First-principles data

Calculations on a surface O atom (bonded to H and Si, and to Hf of the adsorbate; 0.3 Å below the adsorbate-free surface's top heavy atom) beside the adsorbed product of the step (O)2HfCl2* + H2O → (O)2HfCl(OH)* + HCl (earlier: HfCl4 binds at O-H and loses Cl as HCl, then the grafted group loses Cl as HCl to another O-H) on amorphous SiO2 with 4.1 OH per nm² (coverage 0.69 per nm²) with r²SCAN ΔSCF on r²SCAN+rVV10 geometries (remark: its lab check passed, but had no case like this; one small patch, and a learned potential made the glass; the surface is metastable, as it has a lower form; the product may have lower forms) yield a binding energy Eb of the oxygen 1s level with respect to the vacuum level of the surface without adsorbates (calibrated to one measured line) of 539.84 eV, an O 1s core-level shift with respect to the substrate line of 1.63 eV, an initial-state part of BE(O 1s) − BE(substrate O 1s) of 1.37 eV and a final-state (screening) contribution to the O 1s binding energy shift from the substrate line of 0.26 eV.